We ran HSE06 on Zn$_2$InP$_2$ [I4/mmm, tetragonal] and found that its ΔE$_f$ is 0.02 eV per atom.